When GeSi7O16 (P3121) (at 600 K) is calculated with DFT-r2SCAN, the median heat-carrier MFP is 11 nm, the median heat-carrier speed is 3.1 km s⁻¹ and the median relaxation time of heat-carrying phonons is 2.8 ps.
When AgAs₃Cu₄O₁₂ (C2/c) is calculated with DFT-r2SCAN, the Ag RMS displacement per axis at 0 K is 0.049 Å, the Cu RMS displacement per axis at 0 K is 0.044 Å, the As RMS displacement per axis at 0 K is 0.036 Å and the O RMS displacement per axis at 0 K is 0.060 Å.
We ran DFT-r2SCAN on MgGeAs2 (I-42d) and found that its piezoelectric stress coefficient e_33 maximized over crystal orientation is 0.07 C m⁻², its maximum longitudinal piezoelectric strain coefficient is 0.9 pC/N, its highest piezoelectric d constant for shear deformation is 1.8 pC/N, its unsigned hydrostatic piezo coefficient d_h is 0.0 pC/N, its largest longitudinal open-circuit electric field per unit uniaxial stress is 8.3 mV m/N and its maximum k_t² is 0.0 %.
When BaCuF₈Sr₂ (P1̄) is calculated with DFT-r2SCAN, the Ba-projected mean phonon frequency is 113 cm-1, the Sr-projected mean phonon frequency is 141 cm-1, the Cu-projected mean phonon frequency is 205 cm-1 and the F-projected mean phonon frequency is 252 cm-1.
When O₅Sr₂W (Cmcm) is calculated with DFT-HSE06, the ion-clamped dielectric constant is 3.50, the refractive index (RI) is 1.87, the double refraction is 0.121, the reflectivity below the band gap is 0.092 and the electronic part of the polarisability (α_el) is 14.5 Å³ per formula unit.
When AlCrF₆In (C2) (evaluated at temperature T = 300 K) is calculated with r2SCAN+U, the lattice contribution to the thermal conductivity is 0.84 W/m·K, the lattice contribution to thermal conductivity in the isotopically pure limit is 0.84 W/m·K, the lattice thermal conductivity κ_L for 100 nm grains is 0.80 W/m·K, the lattice thermal diffusivity is 0.39 mm²/s, the constant-volume volumetric heat capacity ρc_v is 2.15 MJ/(m³ K) and the heat-capacity-weighted anharmonic linewidth (% of frequency) is 7.0.
We ran DFT-r2SCAN on SrCuF6 (P-1) (remark: without LO-TO splitting) and found that its maximum zone-center phonon frequency (no LO-TO splitting) is 619 cm-1.
We ran DFT-r2SCAN on RbPbIO6 (P6322) (at 600 K) and found that its κ_L along a is 1.7 W/m·K, its κ_L along b is 1.7 W/m·K and its lattice thermal conductivity κ_l in the c direction is 0.49 W/m·K.